First-principles data

According to r²SCAN, Mg2As2O7 (P-1) (on the lattice of Mg2V2O7) has a harmonic average of the effective mass of holes over crystal directions of 4.774 m₀.
At the r²SCAN level, orthorhombic ordered Cd0.6Mg0.4Se0.8Te0.2 (Imm2) shows a harmonic average of the effective mass of holes over crystal directions of 0.512 m₀, a VRH shear modulus G of 15.92 GPa, a modulus of elasticity (Hill average) of 42.96 GPa, a polycrystalline Poisson's ratio ν (Hill average) of 0.349 and a vL (polycrystal) of 3.801 km s⁻¹.
According to BLYP, trigonal OZn (P3m1) ((0001) biaxial strain, ε = +3.6%) has a harmonic average of the effective mass of holes over crystal directions of 0.492 m₀, an energy difference ΔE with respect to the unstrained lattice of 23.68 meV per atom and a mean biaxial stress (tension positive) of 7.705 GPa. Experimentally, unstrained OZn (wurtzite, P63mc) has a hole mass of 0.59 m_e (single value).
According to r²SCAN, rhombohedral ordered Mg0.2Zn0.8Se0.8Te0.2 (R3m) (lattice parameters set to CdZn4Se4Te values) has a harmonic average of the effective mass of holes over crystal directions of 0.453 m₀.
At the r²SCAN+rVV10 level, ZnSn3O4 (P4mm) shows a harmonic average of the effective mass of holes over crystal directions of 1.200 m₀.
At the r²SCAN+rVV10 level, orthorhombic ClH3Pb (Cmc21) shows a harmonic average of the effective mass of holes over crystal directions of 1.704 m₀.
According to r²SCAN, tetragonal ordered Hf0.75Zr0.25O2 (P-4m2) ((001) biaxial strain, ε = -2%) (remark: doubtful) has a harmonic average of the effective mass of holes over crystal directions of 1.214 m₀ and an energy difference ΔE with respect to the unstrained lattice of 18.12 meV per atom.
According to r²SCAN, rhombohedral Nb2O8Pb3 (R-3m) (lattice parameters set to Ba3Nb2O8 values) (remark: doubtful) has a harmonic average of the effective mass of holes over crystal directions of 2.729 m₀.
According to MGGAC, β-C2CuRb (remark: doubtful) has a harmonic average of the effective mass of holes over crystal directions of 1.097 m₀.
At the GGA-PBEsol level, rhombohedral Pb7Se3Te4 (R-3m) (remark: doubtful) shows a harmonic average of the effective mass of holes over crystal directions of 0.105 m₀.
At the r²SCAN+D3(BJ) level, monoclinic C6NH6Br3 (P21/m) (remark: doubtful) shows a harmonic average of the effective mass of holes over crystal directions of 1.982 m₀.
According to rVV10, monoclinic C5OsSe5 (C2/c) (lattice parameters set to C5FeSe5 values) has a harmonic average of the effective mass of holes over crystal directions of 1.127 m₀.
At the mBEEF level, wurtzite CdS (P63mc) (+0.5% uniaxial strain along [1-100]) shows a harmonic average of the effective mass of holes over crystal directions of 0.435 m₀, an energy difference ΔE with respect to the unstrained lattice of 0.050 meV per atom and a uniaxial normal stress (compression negative) of 0.258 GPa. In the lab, unstrained CdS (P63mc) shows a hole mass of 0.8 m_e (density-of-states).
According to r²SCAN, trigonal ordered Pb2MgSe2.5Te0.5 (P-3m1) ((11-20) biaxial strain, ε = -1.2%) has a harmonic average of the effective mass of holes over crystal directions of 0.166 m₀, an energy difference ΔE with respect to the unstrained lattice of 2.403 meV per atom and a mean biaxial stress (tension positive) of -1.189 GPa.
According to GGA-PBEsol, Au2ZnSiS3Te (Cm) has a harmonic average of the effective mass of holes over crystal directions of 0.477 m₀.
According to PBEsol+D3(BJ), triclinic C4H12F4O2Se2Sn2 (P-1) ([100] axis strained by +2.4%, remaining dimensions unchanged) (remark: doubtful: the cell may not be fully relaxed) has a harmonic average of the effective mass of holes over crystal directions of 2.610 m₀.
At the r²SCAN level, monoclinic Bi2ClS4Y (C2/m) shows a harmonic average of the effective mass of holes over crystal directions of 0.856 m₀, a VRH shear modulus G of 22.40 GPa, a modulus of elasticity (Hill average) of 56.27 GPa, a polycrystalline Poisson's ratio ν (Hill average) of 0.256 and a vL (polycrystal) of 3.490 km s⁻¹.
At the r²SCAN level, zinc blende CdSe (F-43m) (+2.4% (110) biaxial strain, out-of-plane dimension fixed) shows a harmonic average of the effective mass of holes over crystal directions of 0.228 m₀, an energy difference ΔE with respect to the unstrained lattice of 10.46 meV per atom and a mean biaxial stress (tension positive) of 2.541 GPa. As measured, unstrained CdSe (P63mc) has a hole mass of 0.6 m_e.
According to r²SCAN, monoclinic CdCu2Se2SiTe2 (C2) has a harmonic average of the effective mass of holes over crystal directions of 0.226 m₀.
According to GLLB-SC, orthorhombic Ag3KS2Se2Zr (Cmm2) ((001) biaxial strain, ε = +2%) has a harmonic average of the effective mass of holes over crystal directions of 0.928 m₀.
At the AM05 level, rutile O2Sn ((100) biaxial strain, ε = +1.5%) shows a harmonic average of the effective mass of holes over crystal directions of 1.604 m₀, an energy difference ΔE with respect to the unstrained lattice of 4.381 meV per atom and a mean biaxial stress (tension positive) of 3.926 GPa.
According to GLLB-SC, CaSe (Pm-3m) has a harmonic average of the effective mass of holes over crystal directions of 0.384 m₀.
According to GGA-PBEsol, tetragonal ordered Ba0.5Sr0.5TiSn2O6 (I4mm) ((001) biaxial strain, ε = +2%) has a harmonic average of the effective mass of holes over crystal directions of 1.183 m₀, an energy difference ΔE with respect to the unstrained lattice of 6.334 meV per atom and a mean biaxial stress (tension positive) of 4.335 GPa.
At the GGA-PBEsol level, AlVO4 (I41/amd) shows a harmonic average of the effective mass of holes over crystal directions of 1.398 m₀, a VRH shear modulus G of 50.61 GPa, a modulus of elasticity (Hill average) of 139.8 GPa, an optical transition energy (median) of 5.639 eV and a polycrystalline Poisson's ratio ν (Hill average) of 0.381.